Simulation summary

Compound	Theory	Remark	Maximum binding energy over all sites, relative to the free atom (positive = bound) [eV]	Transition-state energy for penetration relative to the free atom [eV]	Most favorable site energy, adatom on the perfect sheet as reference [eV]	Energy at the through-sheet saddle point with respect to an adatom on the defect-free sheet [eV]
one K atom on free-standing graphene with a trivacancy	rev-vdW-DF2 on r²SCAN+rVV10 geometries	the same calculation in r2SCAN+rVV10 missed its lab check	2.51	1.83	-1.26	3.07